Computed values

According to r²SCAN+rVV10, Zn substituting for Mn in MnFeAs (F-43m) (1 in 8) (remark: doubtful: the run may have ended in a false, metastable or unconverged electronic or spin state) has a density of states within about 0.4 eV of the Fermi level of 0.605 states/eV per atom, a spin polarisation near the Fermi level of -4.24 %, a net spin moment of the cell of 39.09 μB and a largest spin moment on one atom of 3.622 μB.
At the DFT-LDA level, a neutral niobium interstitial in K2NbCl6 (P-3m1, #164) (27-atom supercell) shows a density of states within about 0.4 eV of the Fermi level of 0.562 states/eV per atom.
At the vdW-DF-C09 level, a neutral Au vacancy in Y4AuGaO (P21/m) (28-atom cell) shows a density of states within about 0.4 eV of the Fermi level of 0.594 states/eV per atom.
At the DFT (PBEsol) level, thallium incorporated on the indium sublattice (site 2 of 3) in Ba2Pd3AgIn4 (C222, #21) (1 of 12 replaced) shows a density of states within about 0.4 eV of the Fermi level of 0.577 states/eV per atom.
At the DFT (PBEsol) level, a neutral aluminum-site vacancy in Hf4AlC2Se (P-6m2, #187) (32-atom supercell) shows a density of states within about 0.4 eV of the Fermi level of 0.323 states/eV per atom.
According to r²SCAN+rVV10, MgSc2Hf (R-3m, #166) has a density of states within about 0.4 eV of the Fermi level of 1.118 states/eV per atom.
According to WC, gallium incorporated on the indium sublattice (site 1 of 2) in Sr9In3O2 (P-3, #147) (1 of 9 replaced) has a density of states within about 0.4 eV of the Fermi level of 0.806 states/eV per atom.
According to r2SCAN meta-GGA, aluminum incorporated on the arsenic sublattice (site 2 of 3) in La2Co3CuAs4 (P-4m2, #115) (with 5% aluminum) has a density of states within about 0.4 eV of the Fermi level of 0.432 states/eV per atom, a spin polarisation near the Fermi level of -5.74 %, a net spin moment of the cell of 6.733 μB and a largest spin moment on one atom of 1.675 μB.
According to HSE06 hybrid DFT, MgNi2P2 (I4/mmm, #139) has a density of states within about 0.4 eV of the Fermi level of 0.306 states/eV per atom.
According to mBEEF, VB3 (R-3m, #166) has a density of states within about 0.4 eV of the Fermi level of 0.197 states/eV per atom.
According to mBEEF, NbRh2Pt (P4/mmm) has a density of states within about 0.4 eV of the Fermi level of 0.549 states/eV per atom.
According to HISS, TiCoNiZn (F-43m) has a density of states within about 0.4 eV of the Fermi level of 0.552 states/eV per atom.